Computed values

Compound, Symmetry, Theory, Magnetic moment [Bohr magnetons per atom]
Cs2RbVOF5, I4mm, r2SCAN, 0.10